DFT results

Within DFT (r2SCAN), YAgSn (#216) is found to have a volume of 25.2 Å³ per atom. Zn8Ti12N9 (#147) was studied in DFT (r2SCAN), where its volume equals 11.9 Å³ per atom. TiSn2O4 (#135) was studied in DFT (PBEsol), where its volume equals 15.2 Å³ per atom. Rh2TaVO8 (#44) was studied in r²SCAN+rVV10, where its volume equals 10.6 Å³ per atom.